Calculated properties

Crystal	Symmetry	System	Functional	Remark	Result
Ni at the Cu(001)/TiN(001) coincidence interface	-	solute replacing Cu, d = 1.3 Å from the interface plane, solute density 1/0.83 nm⁻², coincidence cell 13:9, twist 33.7°, ε(TiN) = 1.5%, 1.5%	DFT (r2SCAN)	not checked against measurements; an idealized interface, with no sites tried inside the TiN	segregation energy ΔE_seg from a bulk Cu substitutional site (negative if bound) -0.13 eV
near-interfacial In_i defect in an a-Al2O3/a-InGaZn4O7 stack	-	4.6 Å into the amorphous Al2O3 from interface 1, bonded to 5 O at charge +3, bonded to 1 Al + 3 O at charge +1	hybrid DFT (HSE06)	one site in one model; shallow levels aren't counted; includes a wider rearrangement of the stack	stable charge state q for any EF in the a-InGaZn4O7 gap 3 e
the gas-phase oxidative addition CuI + CH3CH2I → Cu(C2H5)I2	-	-	r2SCAN-D4//ωB97X-D3(BJ)	the same calculation in ωB97M-V missed its lab check on activation energies; backside and radical paths weren't searched	activation enthalpy ΔH‡ at 298 K for the triplet pathway from isolated reactants 110.4 kJ/mol
β-Si3N4(0001) with 6.0 OH and 6.0 NH per nm²	-	C atom (bonded to 2 H, C and Al; C-C 1.53 Å, C-Al 2.00 Å) of intact adsorbed AlEt3, coverage 0.67 per nm²	r2SCAN on r2SCAN+rVV10 geometries	the surface is metastable, as it has a lower form	Bader charge on C in the ground state -0.52 e; Q_Bader of C (final state, incl. core-hole charge) -1.27 e; change in adsorbate Bader electron population from the ground state to the core-hole state (overestimates electron transfer) 0.08
wurtzite AlN	P63mc	Ge on Al's site next to a vacancy of Al, charge -1, spin 1/2, about Cs symmetry, nucleus: Al with 4 N at 1.87 to 1.91 Å, 1.87 Å from the atom with the most spin	PBEsol on HSE06 geometries	-	²⁷Al CQ 5.07 MHz; spin density integrated over the atom's Voronoi cell 0.003 electrons
slab of Si(100)-(2×1) with each dimer atom capped by one H and HCl subsequently added at an areal density of 1.7 nm⁻²	-	recoil ejection of H from the surface, momentum imparted along the outward normal to H lying 0.56 Å below the uppermost atom and held to the surface by 1 H-Si bond, 1.18 nm² surface cell at 0 K	DFT (r2SCAN)	-	H–Si distance (bond to the surface, before recoil) 1.49 angstrom; Bader charge on the kicked H atom before the kick -0.60 e
surface step Si3H8* → SiH3SiH2* + SiH3* on Si-terminated C54-TiSi2(111) with a preadsorbed N(CH3)2 coverage of 3.7 nm⁻²	-	surface cell area 1.36 nm²	harmonic transition-state theory on r2SCAN+rVV10//rev-vdW-DF2	the same calculation in rev-vdW-DF2 missed its lab check on clean surfaces' barriers; the layer rearranges into a higher form than its reference, and a lower one may exist; a lower path, on which other bonds change too, may exist	log₁₀(k_−1/s⁻¹), reverse step, per site with θ = 1 for each reacting adsorbate, T = 300 °C -0.9
ordered Mg0.5Zn0.5Se	P-4m2	rhenium atom occupying a zinc lattice site (Re_Zn), atomically ordered alloy	r2SCAN+rVV10 with HSE06 band edges + a polaron self-interaction correction	spin-orbit coupling matters here, and is left out; less sure for a partly filled d or f shell; the host's gap may be too narrow	E(+1/0) - E_VBM 1.96 eV; E_CBM - E(+1/0) 0.98 eV
HfO2 on Al2O3 (both amorphous)	-	O atom (bonded to 4 Hf at 2.13 to 2.30 Å; 3.4 Å from the defect's centre; 1.4 Å into the amorphous HfO2 from the interface) at interstitial H (charge +1; 1.9 Å into the amorphous HfO2 from the interface) in a stack	PBEsol ΔSCF on HSE06 geometries	atoms' shifts narrowly missed their lab check; one small model of the interface; includes a wider rearrangement of the stack	O 1s binding energy shift relative to the average inside the defect-free amorphous HfO2 0.84 eV; initial-state contribution to the O 1s core-level shift relative to the mean line position inside defect-free amorphous HfO2 0.76 eV; O 1s CLS, screening part (ref. mean line inside defect-free a-HfO2) 0.08 eV
Ruddlesden-Popper-type Sr5Sn4O13	-	stress-free crystal, space group 36 (Cmc21), undistorted RP cell directions, a no longer than b	DFT (LDA)	this method missed its lab check	cell parameter a 4.014 angstrom; lattice parameter b 4.014 angstrom; lattice parameter c 36.420 angstrom; volume per formula unit 293.36 Å^3
α-cristobalite SiO2(101) with 4.9 single silanols per nm²	-	reaction O-H* + La(iPrCp)3 → O-La(iPrCp)2* + iPrCpH (first ligand exchange), 1.63 nm² cell	RPBE//r2SCAN+rVV10	r2SCAN+rVV10 missed its lab check on barriers; the path ends above the lowest product, and the step's own rise may be far lower	overall barrier for reaction and desorption, taken as the largest uphill energy difference from any earlier to any later state 1.21 eV
aqueous protolysis reaction [In(C2H3N3)2(H2O)4]³⁺ ⇄ [In(C2H3N3)2(OH)(H2O)3]²⁺ + H⁺	-	ligand, in any protonation state: 1,2,4-triazole	PBE0-D3(BJ)/SMD//B3LYP-D4 with no outer waters and a literature proton hydration energy	the same calculation in ωB97M-V/SMD missed its lab check; the method's mean absolute error on like measurements is 4.1 log units	pKa value at 25 °C 1.6